r2SCAN+rVV10 run on La2SmSi2 [P4/mbm] finished: formation energy = -0.75 eV per atom
r2SCAN+rVV10 run on Y4SnTe3 [Cmmm] finished: formation energy = -1.45 eV per atom
r2SCAN's bands fitted to HSE06's (with spin-orbit coupling) run on Ga4SnSb2Te [I-42m], temperature: 900, bands: hse06, doping: 20 finished: band gap of the bands used, in HSE06 with spin-orbit coupling, negative for an overlap = 0.63 eV
r2SCAN+DMFT at 600 K with a fixed double counting run on V4MoMn [P4/mmm] finished: resistivity's change with a tenth of the assumed scattering rate = 87 %
TASK run on CsW(PO4)2 [C2/m] finished: theoretical excess of the least direct gap over the band gap in TASK = 0.22 eV
HSE06, with r2SCAN's spin-orbit correction run on Ba2YAg5Se6 [C2/m] finished: theoretical band gap in the photodiode = 1.94 eV
r2SCAN with the coupling to phonons run on BaIn2Ge2 [P-3m1] finished: Sommerfeld coefficient γ in r2SCAN, with any correction for spin-orbit coupling = 1.09 mJ/(mol K²)
r2SCAN run on SiSe(010) [Cmcm] finished: ionization energy = 4.65 eV